Relaxed structures from a DFT study of CHCHNH2 adsorbed on Al-terminated Ni2Al3(10-11)

They can include metastable forms and reference structures, such as a clean host or a free molecule. Learned potentials proposed many of the starting structures, and made any amorphous part.

A slab (Al60C2H4NNi30), relaxed in rev-vdW-DF2 with the first 50 atoms held:
97
Lattice="11.7163 0 0 -5.5533 10.3166 0 0 0 25" pbc="T T F"
Al 5.361 1.13 6
Al 1.908 3.193 6
Al -1.546 5.256 6
Al 6.716 7.32 6
Al 3.262 9.383 6
Al 2.685 0.572 6.107
Al 8.154 1.882 6.054
Al -0.769 2.635 6.107
Al 4.7 3.946 6.054
Al 7.493 4.698 6.107
Al 1.246 6.009 6.054
Al 4.039 6.762 6.107
Al -2.208 8.072 6.054
Al 0.585 8.825 6.107
Al 6.055 10.136 6.054
Ni 9.837 0.777 7.418
Ni 6.383 2.841 7.418
Ni 2.929 4.904 7.418
Ni -0.524 6.967 7.418
Ni -3.978 9.031 7.418
Ni 7.162 0.221 7.528
Ni 3.708 2.284 7.528
Ni 0.254 4.348 7.528
Ni -3.2 6.411 7.528
Ni 5.063 8.474 7.528
Al 2.598 0.427 8.839
Al -0.856 2.49 8.839
Al 7.407 4.553 8.839
Al 3.953 6.617 8.839
Al 0.499 8.68 8.839
Al 5.391 1.179 8.892
Al 8.184 1.932 8.946
Al 1.937 3.243 8.892
Al 4.73 3.995 8.946
Al -1.517 5.306 8.892
Al 1.276 6.059 8.946
Al 6.746 7.369 8.892
Al -2.178 8.122 8.946
Al 3.292 9.433 8.892
Al 6.085 10.185 8.946
Ni 7.074 0.074 10.257
Ni 3.62 2.138 10.257
Ni 0.166 4.201 10.257
Ni -3.287 6.264 10.257
Ni 4.975 8.328 10.257
Ni 0.945 1.582 10.366
Ni 9.207 3.645 10.366
Ni 5.753 5.708 10.366
Ni 2.299 7.771 10.366
Ni -1.155 9.835 10.366
Al 4.662 3.849 11.64
Al 1.186 5.916 11.618
Al -2.253 7.993 11.64
Al 5.99 10.06 11.641
Al 2.612 0.444 11.714
Al 8.094 1.784 11.675
Al -0.842 2.497 11.712
Al 7.406 4.572 11.696
Al 3.959 6.622 11.68
Al 5.413 1.215 11.81
Al 1.965 3.279 11.757
Al -1.498 5.344 11.758
Al 6.77 7.418 11.757
Al 0.531 8.734 11.757
Al 3.316 9.461 11.8
Ni 9.123 3.512 13.136
Ni 2.179 7.555 13.131
Ni 0.85 1.388 13.195
Ni 3 4.967 13.243
Ni 5.63 5.568 13.16
Ni -0.502 7.004 13.235
Ni -1.232 9.648 13.238
Ni 9.837 0.875 13.307
Ni 6.458 2.92 13.266
Ni -3.958 9.122 13.262
Al 4.603 3.73 14.427
Al 7.515 4.804 14.435
Al 1.093 5.694 14.377
Al 4.039 6.87 14.428
Al -2.399 7.793 14.402
Al 5.837 9.876 14.422
Al 2.725 0.587 14.484
Al -0.698 2.71 14.457
Al 1.963 3.141 14.452
Al -1.564 5.227 14.483
Al 6.667 7.326 14.46
Al 3.113 9.414 14.522
Al 5.356 1.145 14.574
Al 8.15 1.907 14.585
Al 0.508 8.632 14.575
C 1.596 9.608 15.898
C 6.502 0.618 16.23
N 7.584 1.675 16.476
H 7.177 2.546 16.844
H 1.935 9.024 16.779
H 5.873 0.564 17.137
H 8.282 1.336 17.153

A slab (Al60C2H4NNi30), relaxed in rev-vdW-DF2 with the first 50 atoms held:
97
Lattice="11.7163 0 0 -5.5533 10.3166 0 0 0 25" pbc="T T F"
Al 5.361 1.13 6
Al 1.908 3.193 6
Al -1.546 5.256 6
Al 6.716 7.32 6
Al 3.262 9.383 6
Al 2.685 0.572 6.107
Al 8.154 1.882 6.054
Al -0.769 2.635 6.107
Al 4.7 3.946 6.054
Al 7.493 4.698 6.107
Al 1.246 6.009 6.054
Al 4.039 6.762 6.107
Al -2.208 8.072 6.054
Al 0.585 8.825 6.107
Al 6.055 10.136 6.054
Ni 9.837 0.777 7.418
Ni 6.383 2.841 7.418
Ni 2.929 4.904 7.418
Ni -0.524 6.967 7.418
Ni -3.978 9.031 7.418
Ni 7.162 0.221 7.528
Ni 3.708 2.284 7.528
Ni 0.254 4.348 7.528
Ni -3.2 6.411 7.528
Ni 5.063 8.474 7.528
Al 2.598 0.427 8.839
Al -0.856 2.49 8.839
Al 7.407 4.553 8.839
Al 3.953 6.617 8.839
Al 0.499 8.68 8.839
Al 5.391 1.179 8.892
Al 8.184 1.932 8.946
Al 1.937 3.243 8.892
Al 4.73 3.995 8.946
Al -1.517 5.306 8.892
Al 1.276 6.059 8.946
Al 6.746 7.369 8.892
Al -2.178 8.122 8.946
Al 3.292 9.433 8.892
Al 6.085 10.185 8.946
Ni 7.074 0.074 10.257
Ni 3.62 2.138 10.257
Ni 0.166 4.201 10.257
Ni -3.287 6.264 10.257
Ni 4.975 8.328 10.257
Ni 0.945 1.582 10.366
Ni 9.207 3.645 10.366
Ni 5.753 5.708 10.366
Ni 2.299 7.771 10.366
Ni -1.155 9.835 10.366
Al 8.106 1.783 11.623
Al 4.631 3.856 11.643
Al -2.245 7.971 11.641
Al 6.009 10.062 11.647
Al 2.615 0.463 11.73
Al 5.415 1.216 11.747
Al -0.836 2.522 11.731
Al 7.415 4.57 11.683
Al 1.186 5.913 11.693
Al 3.956 6.631 11.702
Al 6.776 7.417 11.742
Al 0.509 8.686 11.706
Al 1.949 3.293 11.79
Al -1.496 5.328 11.819
Al 3.323 9.469 11.773
Ni 9.064 3.443 13.134
Ni 5.675 5.555 13.111
Ni -1.259 9.659 13.148
Ni 6.412 2.909 13.217
Ni 2.212 7.616 13.192
Ni -3.925 9.083 13.236
Ni 9.887 0.858 13.281
Ni 0.842 1.427 13.25
Ni 2.976 4.981 13.273
Ni -0.455 7.03 13.294
Al 5.226 1.184 14.436
Al 7.95 1.602 14.393
Al 4.653 3.838 14.447
Al 7.49 4.693 14.445
Al 6.767 7.26 14.437
Al -2.304 7.868 14.446
Al 5.91 9.846 14.419
Al 2.672 0.485 14.53
Al -0.779 2.681 14.493
Al 2.119 3.062 14.545
Al -1.665 5.275 14.55
Al 4.114 6.814 14.46
Al 0.61 8.928 14.456
Al 3.26 9.362 14.483
Al 1.207 5.909 14.587
C -0.625 4.155 15.852
C 0.705 4.776 16.231
N 1.731 3.68 16.434
H -1.249 3.866 16.724
H 2.606 4.048 16.835
H 1.372 2.959 17.077
H 0.632 5.374 17.158
